Simulation summary

1. La₂SF₄ in P4₂/mnm: DFT-r2SCAN Pugh's ductility index (B/G) 2.65, speed of sound (longitudinal) 5.15 km s⁻¹, transverse sound velocity 2.58 km s⁻¹, mean sound velocity vm 2.90 km s⁻¹, ΘD 342 K, minimal lattice thermal conductivity (k_min) 0.90 W m-1 K-1
2. Y₅RuAg₂ in Pbam: DFT-r2SCAN reflectivity at 450 nm 44 %, reflectivity at 550 nm 50 %, reflectivity at 633 nm 49 %, reflectivity at 650 nm 49 %
3. RbLiThS₃ in Cmcm: r²SCAN+rVV10 barycentre of the filled part of the S 3p band referenced to the valence band edge Ev -1.14 eV
4. Mo₁₂Ge₃Si in Pmmm: DFT-r2SCAN free-carrier plasma energy without interband screening 5.64 eV, smallest principal value of unscreened ħω_p 5.47 eV, lowest plasmon energy 22.07 eV, total solar absorptance of an opaque surface 38 %, visible light transmittance of a 10 nm film 12 %, spectral width of the indefinite-permittivity range 0.00 eV
5. ThCr2Si2-type KNi2Se2 in I4/mmm: DFT-r2SCAN real permittivity ε′ at 633 nm 3.7, imaginary part of the dielectric function at 633 nm 5.3
6. Ag15In4Ga in P4/mmm: DFT-r2SCAN imaginary dielectric function ε2 (interband only) at 3 eV 5.9, imaginary dielectric function ε2 (interband only) at 5 eV 3.6
7. silver (Ag) in R-3m: DFT-r2SCAN imaginary dielectric function ε2 (interband only) at 0.5 eV 0.76, imaginary dielectric function ε2 (interband only) at 0.75 eV 0.72, imaginary dielectric function ε2 (interband only) at 1 eV 1.1, imaginary dielectric function ε2 (interband only) at 1.25 eV 1.9, imaginary dielectric function ε2 (interband only) at 1.5 eV 2.9, imaginary dielectric function ε2 (interband only) at 2 eV 1.3
8. Cu₂(SeH)Se in C2/m: r²SCAN+rVV10 occupation n_3d per Cu atom 9.7, normalized first moment of the occupied Cu 3d projected density of states about EF -2.50 eV, occupation n_1s per H atom 0.6, normalized first moment of the occupied H 1s projected density of states about EF -5.71 eV, occupation n_4p per Se atom 4.7, normalized first moment of the occupied Se 4p projected density of states about EF -3.84 eV
9. YPt₂Ge₂ in P4/nmm: DFT-r2SCAN ΔEf -0.9 eV/atom
10. Ba₂PdH₆ in Cmce: DFT-HSE06 theoretical bandgap energy 2.5 eV
11. LaScPd₄ in Cmcm: DFT-r2SCAN reflectivity at 450 nm 53 %, reflectivity at 550 nm 52 %, reflectivity at 633 nm 51 %, reflectivity at 650 nm 50 %
12. Fe₄Al in I4/m: DFT-r2SCAN net spin moment 2.0 Bohr magnetons per atom
13. CsCu₂TcCl₈ in C2/m: r²SCAN+U+rVV10 formation energy relative to the convex hull 93 meV atom⁻¹, mass per unit volume 3.45 g/cm^3
14. Cu₂Ni₃Se₈ in C2/m: DFT-r2SCAN volume-normalized absorption cross section of a small nanosphere in water (400–700 nm) 21 μm²/μm³, volume-normalized absorption cross section of a small nanosphere in water (700–1350 nm) 5.3 μm²/μm³
15. FeNiPd4 in Cmmm: DFT-r2SCAN elastic constant C11 250 GPa, elastic constant C12 161 GPa, elastic constant C13 141 GPa, elastic constant C22 239 GPa, elastic constant C23 162 GPa, elastic constant C33 249 GPa
16. KCu₃P₃O₈F₆ in C2/c: r²SCAN shifted to the HSE06 gap refractive index in the long-wavelength limit 1.53, optical dielectric constant 2.35, refractive index at 589 nm 1.55, optical anisotropy Δn in the long-wavelength limit 0.017, double refraction for 589 nm light 0.017, Abbe number (νd) 51
17. Tl2Ca(SeO3)2 in C2/m: r²SCAN+rVV10 in-plane electron mass 0.61 mₑ, density-of-states mass of conduction electrons 0.80 mₑ, NC (300 K) 1.8e+19 per cm³, spacing of the two lowest CBs 1.18 eV, effective mass of holes 1.5 mₑ, in-plane hole effective mass m*h,∥ 2.9 mₑ
18. RbKPaCl₆ in P-31c: r²SCAN+rVV10 K quadrupolar coupling constant CQ (absolute value) 1.22 MHz, max. NQR freq. (K) 0.609 MHz, principal EFG component Vzz at the Cl site 3.18 ×10²¹ V/m², asymmetry parameter η of the Cl EFG tensor 0.41, Cl quadrupolar coupling constant CQ (absolute value) 6.28 MHz, max. NQR freq. (Cl) 3.23 MHz
19. DyYN₂ in P4/mmm: DFT-r2SCAN distance between the nearest dysprosium and nitrogen atoms 2.45 angstrom, distance between the nearest yttrium and nitrogen atoms 2.45 angstrom
20. Ca₅Au₂ in C2/c: DFT-r2SCAN B0 31 GPa
21. CrVW₂O₈ in Cmmm: r²SCAN+U occupation n_3d per Cr atom 4.0, barycentre of the filled part of the Cr 3d band referenced to the valence band edge Ev -3.29 eV, occupation n_3d per V atom 3.0, barycentre of the filled part of the V 3d band referenced to the valence band edge Ev -2.53 eV, occupation n_5d per W atom 3.2, barycentre of the filled part of the W 5d band referenced to the valence band edge Ev -5.14 eV
22. La4Pd12Si in Im-3m: DFT-r2SCAN imaginary dielectric function ε2 (interband only) at 3 eV 17, imaginary dielectric function ε2 (interband only) at 5 eV 9.5
23. BaMg₂Ag₂ in I4/mmm: DFT-r2SCAN imaginary dielectric function ε2 (interband only) at 0.5 eV 72, imaginary dielectric function ε2 (interband only) at 0.75 eV 61, imaginary dielectric function ε2 (interband only) at 1 eV 47, imaginary dielectric function ε2 (interband only) at 1.25 eV 26, imaginary dielectric function ε2 (interband only) at 1.5 eV 15, imaginary dielectric function ε2 (interband only) at 2 eV 9.7
24. FeRh7 in Fm-3m: DFT-r2SCAN (remark: metallic, and in good metals electrons carry most of the heat) Pugh's ductility index (B/G) 1.80, speed of sound (longitudinal) 6.24 km s⁻¹, transverse sound velocity 3.53 km s⁻¹, mean sound velocity vm 3.92 km s⁻¹, ΘD 489 K, minimal lattice thermal conductivity (k_min) 1.3 W m-1 K-1